Within one-shot HSE06 on r²SCAN+rVV10 orbitals and geometries, a free-standing (100) slab of polar orthorhombic (Pca21) HfO2 with 4 cation layers (polar axis c, bare) (remark: not checked against measurements; the k-mesh can miss a band edge) is found to have an electron affinity from the bulk CBM, averaged over both surfaces of 2.46 eV. a vacuum-separated Hf0.5Zr0.5O2 (001) slab containing 6 cation planes and constructed from the antipolar orthorhombic structure (space group Pbca) (indexed on a 10.0 × 5.2 × 5.1 Å cell, Hf and Zr in alternate planes, in-plane lattice relaxed, with areas as cut, bare) was studied in one-shot HSE06 on r²SCAN+rVV10 orbitals and geometries (remark: not checked against measurements; the k-mesh can miss a band edge), where its electron affinity from the bulk CBM, averaged over both surfaces equals 2.27 eV. Within r²SCAN+rVV10, a free-standing (-101) film of 8 cation layers cut from monoclinic (P21/c) ZrO2 (with 3 × (O replaced by 2 F) on each face per 35 Å² cell) (remark: not checked against measurements; the k-mesh can miss a band edge) is found to have an electron affinity from the bulk CBM, averaged over both surfaces of 4.23 eV.